formula	symmetry	system	functional	remark	result
ordered Si3.5Ge1.5C2	No. 1	V_Si^{×} center (site 2 of 7), 28-site supercell, all Δμ = 0 relative to the elemental phases	GGA-PBEsol	-	energy of formation 0.28 eV
Ta3Ir5	Cmmm	neutral Ta vacancy (next to 8 Ir and 4 Ta), 32-atom cell, Ir-rich	HSE06	doubtful: it includes the strain energy of another functional's geometry	energy of formation 0.99 eV
(11-20)-oriented AlLa2Pt surface	No. 160	d_slab = 13.6 Å	LDA	-	near-Fermi-level density of states (DOS, window half-width ≈ 0.2 eV) 0.976 states/eV per atom
Ag2AuPt	No. 25	V_Ag^{×} center (next to 6 Ag, 4 Au and 2 Pt), 32-site supercell, all Δμ = 0 relative to the elemental phases	r2SCAN+D3(BJ)-ATM+SOC	doubtful: it includes the strain energy of another functional's geometry	energy of formation 1.13 eV
HgZnSeTe	P3m1	(11-20) surface, 8.6 Å film	r²SCAN	-	mean nearest-neighbour distance 2.568 Å; film thickness measured between the outermost atomic centers 7.576 Å; minimum interatomic distance 2.401 Å
(010)-oriented ordered In0.2Ga0.6Al0.2P surface	No. 8	d_slab = 7.8 Å	HSE06	-	theoretical energy gap 2.01 eV
Ba2AgCu3As4	P-4m2	-	r²SCAN	-	a-axis lattice constant 4.496 Å; lattice constant c 10.27 Å
(101)-oriented MgPt2Ti2 surface	No. 127	d_slab = 9.6 Å	HSE12s	-	work function 3.66 eV
(001)-oriented GeO6Ti2 surface	No. 15	d_slab = 10.1 Å	HSE06	-	conduction band minimum below the vacuum level 4.04 eV
Hf6N7Zr	No. 12	O_N center (site 3 of 4), on 1 of 21 sublattice sites	OFR2	doubtful: it includes the strain energy of another functional's geometry	substitutional energy -0.77 eV
AlMo2	No. 164	-	EAM (force field)	-	Voigt–Reuss–Hill shear modulus 58.70 GPa; Young's modulus E in the Hill approximation 155.2 GPa; elastic stiffness coefficient c11 235.8 GPa; elastic stiffness coefficient c12 108.4 GPa; elastic stiffness coefficient c13 95.43 GPa; elastic stiffness coefficient c33 235.4 GPa
Ga2BN3	Imm2	(100) surface, 5.9 Å film	r²SCAN	-	conduction band minimum below the vacuum level 3.34 eV